r2SCAN meta-GGA gives K3YI6 (#148) (remark: doubtful) a CBM effective mass of 2.98 mₑ. HSE06 hybrid DFT gives Ta2CdC (P63/mmc) a cell volume per atom of 15.4 Å³ per atom. DFT (PBEsol) gives GdIr2Ga2 (#139) (uniaxial strain ε = +1% along [001]) a cell volume per atom of 17.6 Å³ per atom. HSE06 hybrid DFT predicts that wurtzite-stannite Cu2CdSiSe4 (uniaxial strain ε = +1% along [010]) has a unit-cell edge length a of 8.011 Å, a b-axis length of 6.934 Å, a c of 6.585 Å, a mass per unit volume of 5.298 g/cm^3, a mean nearest-neighbour distance of 2.372 Å and a shortest Se–neighbor distance in the first coordination shell of 2.293 Å. r2SCAN meta-GGA gives Ag2CdSiSSe3 (#8) (+2% (001) biaxial strain, out-of-plane dimension fixed) a strain-induced change in total energy of 6.963 meV per atom and an average in-plane stress (tensile positive) of 2.163 GPa. rVV10 predicts that Lu4C2SSe (#187) has a density of states within about 0.2 eV of the Fermi energy of 0.057 states/eV per atom. PET-OMat-S (machine-learned potential) predicts that In2BNSb2 (#8) has an arithmetic mean of the Voigt and Reuss shear moduli of 23.61 GPa, a Young's modulus (Voigt–Reuss–Hill average) of 62.39 GPa, a VRH Poisson's ratio of 0.321, a polycrystalline longitudinal elastic wave velocity vl of 3.825 km s⁻¹, a shear sound speed (polycrystalline) of 1.963 km s⁻¹ and a Debye temperature from elastic constants of 231.9 K. DFT (PBEsol) gives Ca4SeTe3 (Cmmm) (-3% uniaxial strain along [010]) a calculated energy band gap of 1.28 eV. SevenNet-l3i5 (machine-learned potential) gives K3PS3 (#160) a heat of formation of -0.94 eV per atom. r2SCAN+rVV10 gives Ni4InGe3 (#229) (constrained to the Ni4AlGe3 lattice) a net magnetic moment μ of 0.00 μB/atom. DFT (PBEsol) gives scheelite-type HfGeO4 (uniaxial strain ε = +1.2% along [100]) a static k value of 18.0. evGW0@PBEsol gives GaNbO4 (#82) a calculated lowest direct band-gap energy E_dir of 7.321 eV. HSE06 hybrid DFT gives Sn4Se5 (I4/m) a density of states within about 0.2 eV of the Fermi energy of 0.404 states/eV per atom, an arithmetic mean of the Voigt and Reuss shear moduli of 17.09 GPa, a Young's modulus (Voigt–Reuss–Hill average) of 45.37 GPa, a C11 of 78.24 GPa, a C12 of 28.31 GPa and a C13 of 24.72 GPa. PET-OMat-S (machine-learned potential) gives InAsS (#11) an arithmetic mean of the Voigt and Reuss shear moduli of 20.81 GPa, a Young's modulus (Voigt–Reuss–Hill average) of 47.92 GPa, a VRH Poisson's ratio of 0.151, a polycrystalline longitudinal elastic wave velocity vl of 3.064 km s⁻¹, a shear sound speed (polycrystalline) of 1.964 km s⁻¹ and a Debye temperature from elastic constants of 226.7 K. DFT (PBEsol) gives LaInS2 (#166) a softest optical mode frequency at q = 0 (negative if unstable) of 46.64 cm⁻¹. MACE-MPA-0 (machine-learned potential) predicts that Ge3Se2Te (#11) (remark: doubtful: the cell's symmetry or starting geometry may have kept it from a lower structure; without LO-TO splitting) has a top zone-centre optical mode of 183 cm⁻¹.